Boltzmann equation in PET-MAD, on a structure that the potential relaxed and DFT didn't gives Li2CuO2 [Immm] (temperature: 300) a lattice thermal conductivity in its best direction at 300 K by the Boltzmann equation in a learned potential of 20.87 W/(m K), a lattice thermal conductivity in its worst direction at 300 K by the Boltzmann equation in a learned potential of 12.52 W/(m K), a ratio of the best direction's lattice thermal conductivity to the worst's at 300 K by the Boltzmann equation in a learned potential of 1.67, a mean lattice thermal conductivity with one isotope of each element at 300 K by the Boltzmann equation in a learned potential of 15.97 W/(m K), a share of the lattice thermal conductivity that is tunnelling between modes at 300 K by the Boltzmann equation in a learned potential of 2.00 % and a share of the heat-carrying phonons' scattering that is by four-phonon collisions at 300 K by the Boltzmann equation in a learned potential of 7.0 %.
HSE gives Ga2GeSe [P-4m2] a calculated least direct gap of 0.75 eV, a density of 5.02 g/cm³ and an energy above competing phases of 16 meV/atom.